Simulation summary

Calculations on thermal ALD of Ru films on a Ru(10-15) substrate by alternating pulses of Ru(η4-C4H6)(η6-C6H5Et) and H<sub>2</sub>O (doses: 10 Pa for 2 s then 100 Pa for 10 s, with 5 s purges, PhEt: ethylbenzene) with a mean-field microkinetic model on r2SCAN+rVV10//rev-vdW-DF2 (worse than guessing on published processes) (remark: this model missed its lab check; every site acts as a step edge in the model; the precursor already loosens a ligand as it lands; the model has no sink for the precursor's carbon, so any that stays limits growth; no growth of Ru; that may be false, as this functional puts deposition too far uphill) yield a net Ru gain per ALD cycle at a substrate temperature of 100 °C of 0.00 atoms/nm².